DFT results

[DFT-PBEsol] α-cristobalite SiO2(101) surface with 4.9 single silanol groups per nm², band of the Si-O stretch of O bonded to Hf and Si (mixed with the Hf-O stretch of O bonded to Hf and Si; one mode per cell) at the reacting site before the step O-HfBr3* + H2O → O-HfBr2(OH)* + HBr (earlier: HfBr4 binds at O-H and loses Br as HBr), A_cell = 1.6 nm² (remark: such values missed their lab check in r2SCAN+rVV10): ν̃_harm = 1004 1/cm